First-principles data

layered α-lithium aluminate by HSE06 → calculated least direct gap 8.53 eV
Fe3 Ni1 (#123), (001)-oriented surface by r2SCAN → surface energy 2.44 J/m²
Au4 Pt1 (#87), (121)-oriented surface by r2SCAN → surface energy 1.01 J/m²
Ag3 Cs2 (#71) by PBEsol → net magnetic moment 0.00 μB per atom
Sc3As2Te (P-3m1) by r2SCAN → resistivity at 300 K 19.5 μΩ cm
Cl3 Cs1 (#194) by HSE06+D3 → formation energy -1.19 eV per atom
Ca9In3O2 (P-3m1), (11-20) surface by r2SCAN → work function 2.48 eV
oxygen difluoride (OF2) (#41) by r²SCANh → calculated band gap 5.19 eV
Al2 Au1 In1 Li2 Pd2 Ti3 (#156) by B3LYP → electronic permittivity 23.24, lowest optical vibration at Γ 71 cm⁻¹, highest vibration at Γ, with the longitudinal shift 436 cm⁻¹
Ag1 P2 Sc1 Se6 (#163), (0001)-oriented surface by r²SCAN+rVV10 → surface energy 0.14 J/m²
La1 S4 Sb1 (#88) by G0W0 with spin-orbit coupling → calculated band gap 1.64 eV
Se2 Te1 (#147), carriers: holes, per-atom: 0.05 by r2SCAN → superconducting temperature with 0.05 holes per atom in r2SCAN 1.2 K, superconducting temperature by anisotropic theory with 0.05 holes per atom in r2SCAN 1.5 K, electron-phonon coupling λ with 0.05 holes per atom in r2SCAN 0.53, logarithmic mean energy of the phonons that couple with 0.05 holes per atom in r2SCAN 8.0 meV
F3 Li1 Mn1 (#148) by r²SCAN+U → shear modulus 25 GPa, Young's modulus 68 GPa
CuNb2O6 (I222) by r²SCAN+U → energy above competing phases 26 meV/atom
InPSe2S2 (C2) by DD-r²SCANH with spin-orbit coupling → calculated band gap 3.14 eV
Ba3CaRu2O9 (P63/mmc) by HSE06 → calculated band gap 2.74 eV
ZrSn2O6 (Pca21) by r2SCAN → density 6.49 g/cm³, energy above competing phases 27 meV/atom, cohesive energy 5.72 eV/atom
Ca4 F15 H4 O8 Tm9 (#186) by HSE06 (remark: 4f levels left out) → calculated band gap 2.36 eV
As2 Sr1 Th1 (#227) by r2SCAN → electronic permittivity by r2SCAN 11.39
ordered PtSnTe0.5S0.5 (#4) by r²SCAN+rVV10 → shear modulus 59 GPa, Young's modulus 152 GPa
Ni4MnO5 (I4/m) by r²SCAN+U → largest atomic moment 4.15 μB, magnetisation 0.00 T, lead of parallel spins over the best other order -93 meV per magnetic atom
In3 S4 Si1 (#217) by r2SCAN → root-mean-square Fermi velocity 4.10 10⁵ m/s, plasma frequency along a 2.55 eV, plasma frequency along b 2.55 eV, plasma frequency along c 2.55 eV
zinc diarsenide (ZnAs2) (#33) by r²SCANh → net magnetic moment 0.00 μB per atom
Os7 Pr22 Th1 Tl4 (#186) by r²SCAN, from the Fermi surface → mean plasma frequency 0.85 eV